First-principles data

Q: What does r2SCAN meta-GGA give for Sc3In7 [C2/m]?
A: The nearest neighbours (Sc–In) is 3.06 Å and the nearest neighbours (In–In) is 3.08 Å.

Task: estimate the r2SCAN+rVV10 result for Rb3Bi2Cl6F3 [P-3m1].
Answer: nearest neighbours (Bi–F) 2.37 Å, nearest neighbours (Bi–Cl) 2.60 Å and nearest neighbours (Rb–Cl) 3.40 Å